Computed values

SrAu8Al4 (I4/mmm) by DFT-r2SCAN (remark: metallic, and in good metals electrons carry most of the heat) => B/G 5.22, longitudinal wave velocity 3.32 km s⁻¹, speed of sound (transverse waves) 1.30 km s⁻¹, average sound speed v_avg 1.47 km s⁻¹, characteristic Debye temperature Θ 167 K, minimum lattice thermal conductivity 0.48 W/(m·K)
Ca5Sn2Sb (I4/mcm, No. 140) by DFT-r2SCAN => B/G 1.33, longitudinal wave velocity 4.47 km s⁻¹, speed of sound (transverse waves) 2.74 km s⁻¹, average sound speed v_avg 3.03 km s⁻¹, characteristic Debye temperature Θ 286 K, minimum lattice thermal conductivity 0.56 W/(m·K)
CaBiCuSe3 (P21/m, No. 11) by r2SCAN+rVV10 => B/G 2.29, longitudinal wave velocity 3.64 km s⁻¹, speed of sound (transverse waves) 1.91 km s⁻¹, average sound speed v_avg 2.14 km s⁻¹, characteristic Debye temperature Θ 219 K, minimum lattice thermal conductivity 0.49 W/(m·K)
Ba4PtZn3 (Pmm2, No. 25) by DFT-r2SCAN (remark: metallic, and in good metals electrons carry most of the heat) => B/G 3.27, longitudinal wave velocity 2.33 km s⁻¹, speed of sound (transverse waves) 1.09 km s⁻¹, average sound speed v_avg 1.22 km s⁻¹, characteristic Debye temperature Θ 112 K, minimum lattice thermal conductivity 0.24 W/(m·K)
TeF4 (P212121, No. 19) by r2SCAN+rVV10 => B/G 1.58, longitudinal wave velocity 2.80 km s⁻¹, speed of sound (transverse waves) 1.64 km s⁻¹, average sound speed v_avg 1.81 km s⁻¹, characteristic Debye temperature Θ 223 K, minimum lattice thermal conductivity 0.58 W/(m·K)
Ag5ScF8 (I-4, No. 82) by DFT-r2SCAN => B/G 10.9, longitudinal wave velocity 3.69 km s⁻¹, speed of sound (transverse waves) 1.06 km s⁻¹, average sound speed v_avg 1.20 km s⁻¹, characteristic Debye temperature Θ 153 K, minimum lattice thermal conductivity 0.59 W/(m·K)
Hf2Pd2Au2InAl (P-4m2) by DFT-r2SCAN (remark: metallic, and in good metals electrons carry most of the heat) => B/G 5.47, longitudinal wave velocity 3.87 km s⁻¹, speed of sound (transverse waves) 1.48 km s⁻¹, average sound speed v_avg 1.68 km s⁻¹, characteristic Debye temperature Θ 192 K, minimum lattice thermal conductivity 0.56 W/(m·K)
Na5OsO6 (C2/m, No. 12) by DFT-r2SCAN => B/G 1.43, longitudinal wave velocity 5.20 km s⁻¹, speed of sound (transverse waves) 3.13 km s⁻¹, average sound speed v_avg 3.46 km s⁻¹, characteristic Debye temperature Θ 453 K, minimum lattice thermal conductivity 1.2 W/(m·K)
AuScO2 (R-3m, No. 166) by DFT-r2SCAN => B/G 3.39, longitudinal wave velocity 5.03 km s⁻¹, speed of sound (transverse waves) 2.32 km s⁻¹, average sound speed v_avg 2.61 km s⁻¹, characteristic Debye temperature Θ 324 K, minimum lattice thermal conductivity 0.93 W/(m·K)
YAlGeO5 (Pbam, No. 55) by DFT-r2SCAN => B/G 1.84, longitudinal wave velocity 8.05 km s⁻¹, speed of sound (transverse waves) 4.52 km s⁻¹, average sound speed v_avg 5.03 km s⁻¹, characteristic Debye temperature Θ 682 K, minimum lattice thermal conductivity 2.0 W/(m·K)
BaPt2Zn3 (Cmcm, No. 63) by DFT-r2SCAN (remark: metallic, and in good metals electrons carry most of the heat) => B/G 2.80, longitudinal wave velocity 3.64 km s⁻¹, speed of sound (transverse waves) 1.79 km s⁻¹, average sound speed v_avg 2.01 km s⁻¹, characteristic Debye temperature Θ 221 K, minimum lattice thermal conductivity 0.55 W/(m·K)
KSbSe2 (P-1) by r2SCAN+rVV10 => B/G 1.89, longitudinal wave velocity 2.84 km s⁻¹, speed of sound (transverse waves) 1.58 km s⁻¹, average sound speed v_avg 1.76 km s⁻¹, characteristic Debye temperature Θ 168 K, minimum lattice thermal conductivity 0.34 W/(m·K)